DFT results

With r²SCAN, we obtain for monoclinic Li<sub>3</sub>CuBeS<sub>3</sub> in Cm, no. 8 a bulk modulus of 55 GPa.
With r²SCAN, we obtain for orthorhombic Sr<sub>2</sub>Fe<sub>2</sub>Rh<sub>3</sub>B<sub>4</sub> in Fmmm, no. 69 a bulk modulus of 140 GPa.
Calculations on monoclinic PdZrO<sub>3</sub> in C2, no. 5 with r²SCAN yield a net magnetic moment of 0.00 μB/atom.
With r²SCAN+rVV10, we obtain for triclinic Al<sub>2</sub>CO<sub>5</sub> in P-1, no. 2 a volume of 10.6 Å³/atom.
With r²SCAN+rVV10, we obtain for orthorhombic CsBiMn<sub>4</sub>Te<sub>3</sub> in Amm2, no. 38 a formation energy of -0.58 eV/atom.
With r²SCAN, we obtain for Sr2Nb2O5 in P4/mmm a largest atomic moment of 0.31 μB, a magnetisation of 0.00 T, a size of the spin polarisation at Fermi level of 0.00 % and a lead of parallel spins over the best other order of -5 meV per magnetic atom.
With r²SCAN+U, we obtain for Cu2NiWO5 in P-1 a density of 6.23 g/cm³ and an energy above competing phases of 168 meV/atom.
Calculations on triclinic MnAl<sub>2</sub>Sn in P-1, no. 2 with r²SCAN yield a formation energy of -0.15 eV/atom.
Calculations on Au5Ge2As3 in Pnma with r²SCAN+rVV10 yield a calculated band gap of 0.00 eV.
With r²SCAN+U, we obtain for FePtInO5 in Cm a net magnetic moment of 0.00 μB/atom.
Calculations on tetragonal Mn<sub>2</sub>Co in I4/mmm, no. 139 with r²SCAN yield a largest atomic moment of 3.40 μB, a magnetisation of 0.00 T, a size of the spin polarisation at Fermi level of 0.00 % and a lead of parallel spins over the best other order of -183 meV per magnetic atom.
With r²SCAN, we obtain for NbCrAs2 in P-3m1 a bulk modulus of 120 GPa.